TaTl3Se4 in I-43m, #217 | r2SCAN+rVV10 | hole eff. mass (directional harmonic avg.): 0.759 m₀